Simulation summary

crystal & space group & system & functional & remark & result \\
\hline
potassium fluoride (KF) & Fm-3m & +1.6% biaxial strain in the (111) plane & PET-OMAD-S (machine-learned potential) & - & energy relative to the unstrained cell 1.515 meV/atom; mean in-plane stress, positive in tension 0.792 GPa \\
TiSiC$_2$ & P-4m2 & -1.5% uniaxial strain along [110] & DFT-PBEsol & - & energy relative to the unstrained cell 0.610 meV/atom; uniaxial stress, positive in tension -1.027 GPa \\
InGaAsSb & Pmm2 & -3% uniaxial strain along [100] & DFT-r2SCAN & - & energy relative to the unstrained cell 6.753 meV/atom; uniaxial stress, positive in tension -2.563 GPa \\
copper(I) dicyanamide (CuC$_2$N$_3$) & Cmcm & +1% biaxial strain in the (010) plane & rVV10 & doubtful: it relaxed to a cell whose proportions differ from the given one's by over 8% & energy relative to the unstrained cell 0.397 meV/atom; mean in-plane stress, positive in tension 0.587 GPa \\
InGa$_3$Te$_2$Se$_2$ & R3m & -1% biaxial strain in the (0001) plane & rVV10 & - & energy relative to the unstrained cell 1.445 meV/atom; mean in-plane stress, positive in tension -0.792 GPa \\
ZrNiAl-type LaPdSn & - & +3% uniaxial strain along [11-20] & CHGNet 0.3.0 (machine-learned potential) & - & energy relative to the unstrained cell 1.350 meV/atom; uniaxial stress, positive in tension 0.596 GPa \\
NaAg$_4$Br$_5$ & I4/mmm & -1.6% biaxial strain in the (001) plane & vdW-DF-C09 & - & energy relative to the unstrained cell 3.511 meV/atom; mean in-plane stress, positive in tension -1.556 GPa \\
CsRbTl$_2$Hg$_2$S$_4$ & P2 & +1% biaxial strain in the (001) plane & PET-OMat-S (machine-learned potential) & - & energy relative to the unstrained cell 0.270 meV/atom; mean in-plane stress, positive in tension 0.104 GPa \\
TiSn3S3Se5 & P3m1 & +1.6% uniaxial strain along [1-100], other dimensions held & r²SCAN+D3(BJ) & - & energy relative to the unstrained cell 2.296 meV/atom; uniaxial stress, positive in tension 1.875 GPa \\
Cs$_5$H$_3$F$_2$ & C2/m & -2.4% biaxial strain in the (001) plane & PET-MAD-S 1.6 (machine-learned potential) & - & energy relative to the unstrained cell 3.027 meV/atom; mean in-plane stress, positive in tension -0.690 GPa \\
InGaN$_2$ & R3m & +2% biaxial strain in the (0001) plane & DFT-PBEsol & - & energy relative to the unstrained cell 9.359 meV/atom; mean in-plane stress, positive in tension 5.883 GPa \\
WPd2Ag & P4/mmm & -0.75% biaxial strain in the (001) plane & EAM (force field) & - & energy relative to the unstrained cell 0.713 meV/atom; mean in-plane stress, positive in tension -0.962 GPa \\
Bi$_2$OS$_2$ & P4/nmm & +2% biaxial strain in the (001) plane & rVV10 & - & energy relative to the unstrained cell 8.953 meV/atom; mean in-plane stress, positive in tension 3.070 GPa \\
Mg2CdZnO4 & P-4m2 & +2% biaxial strain in the (001) plane & DFT-r2SCAN & - & energy relative to the unstrained cell 2.171 meV/atom; mean in-plane stress, positive in tension 1.423 GPa \\
Ag2HgGeSe2Te2 & Fmm2 & +1.5% uniaxial strain along [100] & DFT (LDA) & - & energy relative to the unstrained cell 0.697 meV/atom; uniaxial stress, positive in tension 0.529 GPa \\
MgCd$_3$S$_2$Se$_2$ & R3m & +2% biaxial strain in the (0001) plane & r²SCAN+SOC & - & energy relative to the unstrained cell 6.829 meV/atom; mean in-plane stress, positive in tension 2.543 GPa \\
SnGe$_4$SSe$_4$ & R3m & -3% uniaxial strain along [0001] & DFT-PBEsol & doubtful: it relaxed to a cell whose proportions differ from the given one's by over 8% & energy relative to the unstrained cell 2.874 meV/atom; uniaxial stress, positive in tension -1.410 GPa \\
InAl$_5$N$_4$As$_2$ & R3 & +1.6% biaxial strain in the (0001) plane & DFT (LDA) & - & energy relative to the unstrained cell 6.218 meV/atom; mean in-plane stress, positive in tension 3.960 GPa \\
SnSi$_3$ & P-3m1 & +3% uniaxial strain along [0001] & DFT-r2SCAN & - & energy relative to the unstrained cell 11.10 meV/atom; uniaxial stress, positive in tension 4.981 GPa \\
Cd$_3$ZnS$_3$Te & Pm & -1% biaxial strain in the (010) plane & DFT-r2SCAN & - & energy relative to the unstrained cell 1.343 meV/atom; mean in-plane stress, positive in tension -0.820 GPa \\
Cu$_2$HgSiSTe$_2$Se & Cm & +1.2% shear strain between [001] and [010] & SOGGA & - & energy relative to the unstrained cell 0.263 meV/atom; shear stress 0.297 GPa \\
MgCd2Hg2Te5 & R3m & +2% biaxial strain in the (0001) plane & PET-OMat-S+D3(BJ) (machine-learned potential) & - & energy relative to the unstrained cell 5.808 meV/atom; mean in-plane stress, positive in tension 1.341 GPa \\
4H-SnS2 & P63mc & +2.25% shear strain between [1-100] and [0001] & r²SCAN+D3(BJ) & - & energy relative to the unstrained cell 0.350 meV/atom; shear stress 0.214 GPa \\
Mg$_2$ZnCdTe$_4$ & Pm & -2.4% biaxial strain in the (001) plane & SevenNet-l3i5 (machine-learned potential) & - & energy relative to the unstrained cell 6.610 meV/atom; mean in-plane stress, positive in tension -1.316 GPa \\